high-pressure monoclinic NbS3: calculated and measured properties

### Band gap
| source | value | notes |
|---|---|---|
| r2SCAN+rVV10 | 0.00 eV | calculated |
| rev-vdW-DF2 | 0.00 eV | calculated |
| measured | 0.38 eV | type II, Peierls gap 2Δ of the charge-density-wave state |